formula; symmetry; system; functional; cross-section at the first peak of the O K edge with a whole hole [Mb]
cubic perovskite BaMoO3; Pm-3m; element: O, hole: whole; r2SCAN, with a whole hole; 0.276